| formula | symmetry | functional | remark | result |
|---|---|---|---|---|
| LaAgMoWO8 | I-4 | r2SCAN+rVV10 | - | directionally averaged hole effective mass (harmonic mean) 5.568 mₑ; alloy formation enthalpy from the I-4 parent compounds LaAgMo2O8 and LaAgW2O8 -1.312 meV/atom |
| Cs2KInCl6 | R-3 | r2SCAN meta-GGA | doubtful | directionally averaged hole effective mass (harmonic mean) 2.994 mₑ |
| CsLi2As | R-3m | r2SCAN meta-GGA | - | directionally averaged hole effective mass (harmonic mean) 0.427 mₑ |
| In2S2Se | I4_1md | DFT-LDA | - | directionally averaged hole effective mass (harmonic mean) 0.590 mₑ; highest Γ-point phonon frequency of the simulation cell 348.2 1/cm |
| B6P5N | P-62m | r2SCAN meta-GGA | - | directionally averaged hole effective mass (harmonic mean) 0.246 mₑ |
| CsNa2ScP2O8 | P-3m1 | DFT (PBEsol) | doubtful | directionally averaged hole effective mass (harmonic mean) 2.519 mₑ |
| Na3Mg2BiO6 | C2/m | DFT-LDA | doubtful | directionally averaged hole effective mass (harmonic mean) 3.385 mₑ |
| CaHg2Cd2S5 | Imm2 | DFT (PBEsol) | - | directionally averaged hole effective mass (harmonic mean) 0.830 mₑ; shear modulus (VRH average) 8.51 GPa; VRH Young's modulus 24.30 GPa; Hill-averaged Poisson ratio 0.428; longitudinal sound velocity v_l (polycrystalline) 3.572 km s⁻¹ |
| Cu2HfBr6 | R-3 | OFR2 | doubtful | directionally averaged hole effective mass (harmonic mean) 1.142 mₑ |
| Ga2AlNP2 | Imm2 | AM05 | - | directionally averaged hole effective mass (harmonic mean) 0.205 mₑ |
| AgCuCdGeSe3S | P1 | r2SCAN+rVV10 | doubtful: the gap is so narrow that the bands may be inverted | directionally averaged hole effective mass (harmonic mean) 0.186 mₑ |
| ScSb3Se3Te3 | Pm | rVV10 | - | directionally averaged hole effective mass (harmonic mean) 0.207 mₑ; shear modulus (VRH average) 19.23 GPa; VRH Young's modulus 48.33 GPa; Hill-averaged Poisson ratio 0.257 |
| CdInPSe | R3m | DFT (PBEsol) | - | directionally averaged hole effective mass (harmonic mean) 0.113 mₑ; shear modulus (VRH average) 23.25 GPa; VRH Young's modulus 61.64 GPa; second-order elastic constant C11 95.27 GPa; second-order elastic constant C12 42.03 GPa |
| Na2SrPbI6 | R3 | DFT (PBEsol) | - | directionally averaged hole effective mass (harmonic mean) 1.606 mₑ; shear modulus (VRH average) 5.02 GPa; VRH Young's modulus 13.62 GPa; second-order elastic constant C11 21.12 GPa; second-order elastic constant C12 12.31 GPa |
| K3RbSr4Bi4 | I4mm | DFT (PBEsol) | doubtful | directionally averaged hole effective mass (harmonic mean) 1.080 mₑ |
| Hf2PdTe3Se3 | R3 | r2SCAN+rVV10 | doubtful: the gap is so narrow that the bands may be inverted | directionally averaged hole effective mass (harmonic mean) 0.517 mₑ |
| LaCu2InO4 | P-3m1 | vdW-DF-C09 | doubtful: the gap is so narrow that the bands may be inverted | directionally averaged hole effective mass (harmonic mean) 1.907 mₑ |
| Na2HOCl | P2_1/m | mTASK | doubtful | directionally averaged hole effective mass (harmonic mean) 3.430 mₑ |
| InGa4PAs4 | R3m | r2SCAN meta-GGA | - | directionally averaged hole effective mass (harmonic mean) 0.150 mₑ |
| La3BiSe3 | C2/m | r2SCAN meta-GGA | - | directionally averaged hole effective mass (harmonic mean) 0.414 mₑ |
| Al4SnO8 | C2/m | PBEsol+D3 | - | directionally averaged hole effective mass (harmonic mean) 3.147 mₑ |
| Ba2Se2S | P-1 | DFT (PBEsol) | - | directionally averaged hole effective mass (harmonic mean) 1.028 mₑ; shear modulus (VRH average) 15.15 GPa; VRH Young's modulus 40.28 GPa; highest Γ-point phonon frequency of the simulation cell 249.1 1/cm; Hill-averaged Poisson ratio 0.330; longitudinal sound velocity v_l (polycrystalline) 3.495 km s⁻¹ |
| MgSnCl6 | R-3 | r2SCAN meta-GGA | - | directionally averaged hole effective mass (harmonic mean) 1.095 mₑ; shear modulus (VRH average) 20.71 GPa; VRH Young's modulus 50.20 GPa; second-order elastic constant C11 49.44 GPa; second-order elastic constant C12 9.48 GPa |
| Ge6Se2Te3S | C2 | TASK | doubtful | directionally averaged hole effective mass (harmonic mean) 0.060 mₑ |